{"compound": "(2×1)-reconstructed Si(001) slab with the remaining surface sites capped by H atoms", "system": "reaction Ge2H5* + H* → GeH2* + GeH4(g) (elimination from an adsorbed fragment; the group's GeH3 leaves with the other site's H, and its Ge atom bonds to that site) at the two atoms of one dimer (Ge-Ge2H5 and Ge-H), A_cell = 2.36 nm²", "method": "transition-state theory on rev-vdW-DF2//r²SCAN+rVV10", "remark": "not checked against measurements; this method's largest rise lies between other states", "log₁₀(k/s⁻¹) for barrier crossing at 400 °C": -0.4, "log₁₀(k/s⁻¹) for barrier crossing at 600 °C": 3.1, "log₁₀(k/s⁻¹) for barrier crossing at 800 °C": 5.2, "log₁₀(k/s⁻¹) for barrier crossing at 1000 °C": 6.7}